Compound; Case; Functional; Remark; Result
clean (100) surface of silicon with p(2×2) ordering of buckled dimers; "surface Si atom (bonded to 3 Si, and to Cl of the adsorbate; 0.4 Å below the adsorbate-free surface's top heavy atom; one of 2 alike) beside intact adsorbed AlMeCl2, areal coverage of 0.85 per square nanometer"; HSE06 ΔSCF on r²SCAN+rVV10 geometries; "its lab check passed, but had no case like this; at best metastable, as a reacted form is lower"; "Si 2p3/2 binding energy (referenced to the vacuum level of the adsorbate-free surface, calibrated to one measured line) 105.23 eV; binding energy offset of the silicon 2p3/2 photoemission peak from the substrate's own peak 0.94 eV"
Ru(0001), with a quarter layer of O in hcp hollows (2×2); "Si atom (in C3H9Si; bonded to 3 C, and to O of the surface) of reacted SiMe3Cl (split into C3H9Si (on O) and Cl (on Ru)), coverage 0.99 per nm²"; PBEsol ΔSCF on r²SCAN+rVV10 geometries; "its lab check passed, but had no case like this; other products may be lower"; silicon 2p3/2 electron binding energy below the Fermi level after calibration against a single experimental peak 100.38 eV